DFT results

Compound  Symmetry  System  Functional  Remark  Result
quartz (silica)  P3_221  defect pair of boron substituting for silicon and an oxygen monovacancy, total magnetization (μB): 0 for q = +1, 1 for q = 0, metastable minimum for q = 0  r²SCAN  one vibration describes it poorly; from an extrapolated curve; such values missed their lab check  Huang–Rhys factor in charge state 0, starting from the geometry of charge state +1 180
monoclinic HfO2  P21/c  C on O's site next to interstitial H, on the O site with 3 Hf neighbours at a mean 2.08 Å, net spin 0 μB at charge +3 and 1 μB at charge +2, in a metastable form at charge +3  HSE06  it has rearranged away from the named sites; one charge is never the lowest (negative U); one vibration describes it poorly; such values missed their lab check  Huang–Rhys factor in charge state +3, starting from the geometry of charge state +2 33; 1D effective phonon energy ħΩ, charge +3, +3/+2 CCD 63 meV; 1D effective phonon energy ħΩ, charge +2, +3/+2 CCD 39 meV